* PbAt2 (space group P6_3mc, No. 186), 2D sheet, 1 layer: HSE (remark: doubtful: it includes the strain energy of another functional's geometry) ΔEf -0.9 eV/atom
* Y2MgBaO5 (space group Immm, No. 71): vdW-DF-cx (remark: doubtful: it includes the strain energy of another functional's geometry) ΔEf -3.5 eV/atom